First-principles data

compound & system & functional & remark & result \\
\hline
gaseous ReO2Cl3 & name: trichlorodioxorhenium & ωB97X-D3(BJ) & - & distance from central Re to ligand O 1.667 Å; shortest distance from the central rhenium atom to a ligand chlorine atom 2.287 Å; longest Re(center)–Cl(ligand) distance 2.305 Å; min ∠Cl-Re-Cl 82 degrees; largest Cl–Re–Cl bond angle 163 degrees; smallest Cl–Re–O bond angle 95 degrees \\
gaseous ReOF⁻ & doublet, anion of: fluorooxorhenium & ωB97X-D3(BJ) & - & R_Re–O 1.696 Å; R_Re–F 1.915 Å; F–Re–O interatomic angle 180 degrees \\
gaseous ReOCl3⁺ & doublet, cation of: trichlorooxorhenium & ωB97X-D3(BJ) & - & R_Re–O 1.643 Å; shortest distance from the central rhenium atom to a ligand chlorine atom 2.164 Å; longest Re(center)–Cl(ligand) distance 2.170 Å; min ∠Cl-Re-Cl 100 degrees; largest Cl–Re–Cl bond angle 111 degrees; smallest Cl–Re–O bond angle 107 degrees \\
gaseous ReOCl2⁺ & triplet, cation of: dichlorooxorhenium & ωB97X-D3(BJ) & a ground state's spin is unsure & R_Re–O 1.637 Å; distance from central Re to ligand Cl 2.171 Å; bond angle ∠(Cl–Re–Cl) 120 degrees; Cl–Re–O interatomic angle 120 degrees \\